Calculated properties

compound  system  functional  remark  result
a-InGaZnO4 functionalized with OH at 6.9 groups/nm²  N atom (in C12H29N3Ta; bonded to C and Ta) of the adsorbed product of the step O-H* + Ta(NtBu)(NEt2)3 → O-Ta(NtBu)(NEt2)2* + HNEt2, coverage 0.86 per nm²  HSE06 ΔSCF on r2SCAN+rVV10 geometries  its lab check passed, but had no case like this; one small patch, and a learned potential made the glass; the surface is metastable, as it has a lower form; the product may have lower forms  N 1s binding energy (referenced to the vacuum level of the adsorbate-free surface, calibrated to one measured line) 401.14 eV
hydroxylated monoclinic ZrO2(001), with 7.5 bridging OH per nm²  N atom (in C6H18N3Zr; bonded to 2 C and Zr, and to Zr of the surface) of the adsorbed product of the step O-H* + Zr(NMe2)4 → O-Zr(NMe2)3* + HNMe2, coverage 0.93 per nm²  r2SCAN ΔSCF on r2SCAN+rVV10 geometries  its lab check passed, but had no case like this; the product may have lower forms  N 1s binding energy (referenced to the vacuum level of the adsorbate-free surface, calibrated to one measured line) 402.81 eV
a-HfO2 functionalized with OH at 6.7 groups/nm²  N atom (in C9H17N2Zr; bonded to 2 C and Zr, and to Hf of the surface) of the adsorbed product of the step O-H* + ZrCp(NMe2)3 → O-Zr(C5H5)(NMe2)2* + HNMe2, coverage 0.84 per nm²  HSE06 ΔSCF on r2SCAN+rVV10 geometries  its lab check passed, but had no case like this; one small patch, and a learned potential made the glass; the product may have lower forms  N 1s binding energy (referenced to the vacuum level of the adsorbate-free surface, calibrated to one measured line) 402.39 eV
uncovered (110) face of molybdenum  N atom (bonded to H and 2 C, and to Mo of the surface) of intact adsorbed HNEtMe, coverage 0.89 per nm²  RPBE ΔSCF on r2SCAN+rVV10 geometries  its lab check passed, but had no case like this  N 1s core-level binding energy (CLBE, Fermi-level reference, aligned to one measured peak) 399.91 eV
uncovered (110) face of copper  N atom (in H3N2; bonded to 2 H and N, and to Cu of the surface) of the adsorbed product of the step N2H4 → NHNH2* + H* (N2H4 dissociates at a bond to H), coverage 0.93 per nm²  PBEsol ΔSCF on r2SCAN+rVV10 geometries  the product may have lower forms  N 1s core-level binding energy (CLBE, Fermi-level reference, aligned to one measured peak) 400.33 eV
TiN(001)/a-Al2O3/TiN(001) stack with 5.2 extra O atoms per nm²  added N atom (bonded to 1 Ti at 1.77 Å and 2 Al at 1.83 to 1.92 Å; 1.9 Å into the amorphous Al2O3 from the electrode's outer plane) at N on O's site (1.9 Å into the amorphous Al2O3 from the electrode's outer plane) in a stack  LAK ΔSCF on r2SCAN geometries  atoms' shifts narrowly missed their lab check; one small model of the interface; the stack has a lower, rebuilt form  N 1s XPS peak position in binding energy (E_F = 0, calibrated to one measured peak) 395.16 eV; ΔE_B(N 1s) relative to the electrode-interior average without the defect -2.07 eV
Si3N4(0001) (β phase, OH: 6.0 nm⁻², NH: 6.0 nm⁻²)  N atom (in C16H40N4Ta, which has no bond to the surface; bonded to C and Ta) of reacted Ta(NtBu)(NEt2)3 (turned into C16H40N4Ta (with H from the slab, with no bond to the surface)), coverage 0.67 per nm²  PBEsol ΔSCF on r2SCAN+rVV10 geometries  its lab check passed, but had no case like this; the surface is metastable, as it has a lower form; other products may be lower  N 1s binding energy (referenced to the vacuum level of the adsorbate-free surface, calibrated to one measured line) 403.01 eV; N 1s binding energy shift relative to the substrate peak 0.09 eV
AlN(10-10), with one NH2 on each top Al and one H on each top N  surface N atom (bonded to H and Al, and to Si of the adsorbate; accepting 2 H bonds from N, donating an H bond to N; level with the adsorbate-free surface's top heavy atom) beside the adsorbed product of the step N-H* + SiH(NMe2)3 → N-SiH(NMe2)2* + HNMe2, coverage 1.08 per nm²  r2SCAN ΔSCF on r2SCAN+rVV10 geometries  its lab check passed, but had no case like this; the product may have lower forms  N 1s binding energy (referenced to the vacuum level of the adsorbate-free surface, calibrated to one measured line) 401.19 eV; N 1s binding energy shift relative to the substrate peak 0.32 eV; initial-state term of ΔE_B(N 1s) relative to the substrate line -0.20 eV; core-hole screening contribution to the N 1s BE shift relative to the substrate signal 0.52 eV
clean (100) surface of TiN  N atom (in C9H24N3Zr; bonded to 2 C and Zr) of the adsorbed product of the step Zr(NEtMe)4 → Zr(NEtMe)3* + NEtMe*, coverage 0.86 per nm²  r2SCAN ΔSCF on r2SCAN+rVV10 geometries  its lab check passed, but had no case like this; the product may have lower forms; the hole is probably overscreened in this small cell  N 1s core-level binding energy (CLBE, Fermi-level reference, aligned to one measured peak) 398.85 eV; N 1s binding energy shift relative to the substrate peak 1.63 eV; core-hole screening contribution to the N 1s BE shift relative to the substrate signal 1.18 eV
a-Al2O3 functionalized with OH at 7.2 groups/nm²  N atom (bonded to 2 C and Si) of intact adsorbed SiH2(NEt2)2, coverage 0.45 per nm²  HSE06 ΔSCF on r2SCAN+rVV10 geometries  its lab check passed, but had no case like this; one small patch, and a learned potential made the glass; the surface is metastable, as it has a lower form  N 1s binding energy (referenced to the vacuum level of the adsorbate-free surface, calibrated to one measured line) 403.80 eV
nitrided SiO2 on 4H-SiC(11-20)  N atom (bonded to 1 H at 1.03 Å and 3 Si at 1.88 to 1.90 Å; bonded to the added H; 0.8 Å into the 4H-SiC from the interface) at interstitial H (charge +1; at the interface) in a stack  r2SCAN ΔSCF on HSE06 geometries  atoms' shifts narrowly missed their lab check; one small model of the interface  N 1s BE (vs. 4H-SiC VBM, calibrated to one measured line) 399.21 eV
Si(100)-(2×1), with one F on each dimer atom  N atom (in C8H24N4Zr; bonded to 2 C and Zr; one of 2 alike) of reacted Zr(NMe2)4 (split into C4H12F2N2Zr (with F2 from the slab, with no bond to the surface) and 2 × C2H6N (on Si)), coverage 0.85 per nm²  HSE06 ΔSCF on r2SCAN+rVV10 geometries  its lab check passed, but had no case like this; other products may be lower  N 1s binding energy (referenced to the vacuum level of the adsorbate-free surface, calibrated to one measured line) 403.15 eV
α-cristobalite SiO2(101) with 4.9 F per nm²  N atom (in C2H6N; bonded to 2 C, and to Si of the surface) of reacted ZrCp(NMe2)3 (split into C9H17FN2Zr (with F from the slab, with no bond to the surface) and C2H6N (on Si)), coverage 0.61 per nm²  HSE06 ΔSCF on r2SCAN+rVV10 geometries  its lab check passed, but had no case like this; other products may be lower  N 1s binding energy (referenced to the vacuum level of the adsorbate-free surface, calibrated to one measured line) 404.61 eV
uncovered (0001) face of ruthenium  N atom (bonded to 2 C and Zr) of intact adsorbed ZrCp(NMe2)3, coverage 0.99 per nm²  PBEsol ΔSCF on r2SCAN+rVV10 geometries  its lab check passed, but had no case like this; partly dissociated, with a bond stretched by over 18%; the hole is probably overscreened in this small cell; a charge-transfer final state, so the main line may lie higher  N 1s core-level binding energy (CLBE, Fermi-level reference, aligned to one measured peak) 398.16 eV
clean p(2×2)-reconstructed Si0.5Ge0.5(100) surface with asymmetric dimers  N atom (bonded to 2 C and Si, and to Si of the surface) of intact adsorbed SiMe2(NMe2)2, coverage 0.82 per nm²  PBEsol ΔSCF on r2SCAN+rVV10 geometries  its lab check passed, but had no case like this; one random arrangement of the alloy; at best metastable, as a reacted form is lower  N 1s binding energy (referenced to the vacuum level of the adsorbate-free surface, calibrated to one measured line) 405.14 eV
orthorhombic Hf0.5Zr0.5O2 capacitor with TiN(111) electrodes  N atom (bonded to 6 Ti at 2.06 to 2.13 Å; 3.0 Å from the defect's centre; 1.2 Å into the electrode from the electrode's outer plane that the polarization points towards) at O on N's site (1.2 Å into the electrode from the electrode's outer plane that the polarization points towards) in a stack  PBEsol ΔSCF on r2SCAN geometries  atoms' shifts narrowly missed their lab check; one small model of the interface; the stack's own moments are left out  N 1s XPS peak position in binding energy (E_F = 0, calibrated to one measured peak) 397.83 eV; ΔE_B(N 1s) relative to the electrode-interior average without the defect 0.51 eV; ΔE_init(N 1s) relative to the mean binding energy inside the electrode of the defect-free cell 0.39 eV; core-hole relaxation part of the N 1s chemical shift with respect to the average line inside the electrode in the pristine structure 0.12 eV
zinc-blende ZnS(110), with one H2S for each top Zn, a third of them split into SH and H  N atom (in C6H7N; bonded to 2 H and C, and to Zn of the surface; donating an H bond to S) of reacted aniline (bonded to the surface, from which H2S came loose), coverage 0.82 per nm²  PBEsol ΔSCF on r2SCAN+rVV10 geometries  its lab check passed, but had no case like this; the surface is metastable, as it has a lower form; other products may be lower  N 1s binding energy (referenced to the vacuum level of the adsorbate-free surface, calibrated to one measured line) 404.69 eV